Computed values

Crystal & Case & Functional & Remark & Overall free-energy barrier ΔG‡ (25 °C, largest climb from the reactants or any earlier minimum) [kJ/mol] & log10 of the Eyring rate constant per bond (s⁻¹) at 25 °C and 1 M preassociated etchant \\
\hline
the aqueous cleavage of the Si-P bond of SiH2(OH)-PH2 (a cluster model of phosphorus-doped silicon) by HF with H3O⁺ & 3 further explicit waters, etchant at 1 mol/L, its parts already together, associative path & LC-ωPBE-D3(BJ)/SMD//B3LYP-D4 & this method missed its lab check & 50.8 & 3.9 \\